Task: estimate the r2SCAN+rVV10 result for SiCl4 on Si(111) whose top Si atoms each carry one OH (adsorbed as the whole molecule, 0.87 per square nanometre) (remark: an idealized termination).
Answer: deformation energy of the surface 0.00 eV, adsorbate deformation energy 0.00 eV, adsorbate-surface interaction energy E_int at the adsorbed geometry -0.34 eV, non-local van der Waals contribution to the adsorption energy -0.22 eV, ΔZPE_ads 0.01 eV and harmonic wavenumber of the highest-frequency adsorbate mode 613 cm^-1

Task: estimate the r2SCAN+rVV10 result for VCp2 adsorbed on α-cristobalite SiO2(101) with 4.9 single silanols per nm² (adsorbed as the whole molecule, 0.61 per square nanometre).
Answer: deformation energy of the surface 0.14 eV, adsorbate deformation energy 0.01 eV, adsorbate-surface interaction energy E_int at the adsorbed geometry -0.86 eV and non-local van der Waals contribution to the adsorption energy -0.37 eV

Q: What does r2SCAN+rVV10 give for SF4 on amorphous HfO2 with 6.7 OH/nm² (adsorbed as the whole molecule, 0.84 per square nanometre) (remark: one small patch, and a learned potential made the glass)?
A: The deformation energy of the surface is 0.27 eV, the adsorbate deformation energy is 0.31 eV, the adsorbate-surface interaction energy E_int at the adsorbed geometry is -1.64 eV, the non-local van der Waals contribution to the adsorption energy is -0.44 eV, the ΔZPE_ads is 0.02 eV and the harmonic wavenumber of the highest-frequency adsorbate mode is 809 cm^-1.

Q: What does r2SCAN+rVV10 give for EtSH adsorbed on fluorinated α-Al2O3(0001), with 15.3 bridging F per nm² (adsorbed as the whole molecule, 0.73 per square nanometre)?
A: The deformation energy of the surface is 0.01 eV, the adsorbate deformation energy is 0.00 eV, the adsorbate-surface interaction energy E_int at the adsorbed geometry is -0.29 eV and the non-local van der Waals contribution to the adsorption energy is -0.20 eV.

Task: estimate the r2SCAN+rVV10 result for aniline adsorbed on clean Ni(111) (adsorbed as the whole molecule, 1.20 per square nanometre).
Answer: deformation energy of the surface 0.26 eV, adsorbate deformation energy 1.01 eV, adsorbate-surface interaction energy E_int at the adsorbed geometry -3.50 eV and non-local van der Waals contribution to the adsorption energy -0.80 eV

Task: estimate the r2SCAN+rVV10 result for Sn(NMe2)4 adsorbed on β-Si3N4(0001) with 6.0 NH2 and 6.0 NH per nm² (adsorbed as the whole molecule, 0.67 per square nanometre).
Answer: deformation energy of the surface 0.04 eV, adsorbate deformation energy 0.12 eV, adsorbate-surface interaction energy E_int at the adsorbed geometry -1.07 eV and non-local van der Waals contribution to the adsorption energy -0.58 eV

Task: estimate the r2SCAN+rVV10 result for HexSH adsorbed on Si0.5Ge0.5(100)-(2×1), with one H on each dimer atom (coverage 0.82 per nm², intact) (remark: one random arrangement of the alloy).
Answer: deformation energy of the surface 0.01 eV, adsorbate deformation energy 0.01 eV, adsorbate-surface interaction energy E_int at the adsorbed geometry -0.52 eV and non-local van der Waals contribution to the adsorption energy -0.40 eV

Task: estimate the r2SCAN+rVV10 result for Ge(NMe2)4 adsorbed on bare Cu(111) (adsorbed as the whole molecule, 1.14 per square nanometre).
Answer: deformation energy of the surface 0.22 eV, adsorbate deformation energy 0.63 eV, adsorbate-surface interaction energy E_int at the adsorbed geometry -1.98 eV and non-local van der Waals contribution to the adsorption energy -0.99 eV